{"compound": "As2 Ba1 Pt2", "space_group": "#139", "system": "(100) face, t_film = 6.7 Å", "method": "GGA-PBEsol", "surface formation energy [J m-2]": 0.93}
{"compound": "Cl1 H1 Ni1 O1", "space_group": "#160", "system": "(010) face, t_film = 9.7 Å", "method": "PBEsol+U", "remark": "doubtful: it includes the strain energy of another functional's geometry", "surface formation energy [J m-2]": 0.41}